Computed values

At the Stillinger-Weber (force field) level, 4H-SZn (uniaxial strain ε = -1% along [0001]) shows an E(ε) − E(0) of 0.386 meV atom⁻¹ and a uniaxial stress (tension positive) of -0.667 GPa.
According to DFT (PBEsol), LiZn2GaSe4 (I-42m) has a formation enthalpy of -0.77 eV per atom.